r²SCAN predicts that Ge-alloyed polar Pca2₁ Hf$_{0.5}$Zr$_{0.5}$O$_{2}$ with Ge on 3.12% of cation sites (no applied stress, one quasirandom Zr$_{16}$Hf$_{15}$GeO$_{64}$ supercell, single-domain homogeneous reversal, Pbcm-mediated, O crossing from one side of the cation planes to the other) (remark: not checked against measurements) has a switching barrier of 165.5 meV per formula unit, an energy of the reversed state relative to the start, with the dopants left in place of 0.3 meV per formula unit and a spontaneous polarization (half the charge switched along c) of 73.0 μC/cm².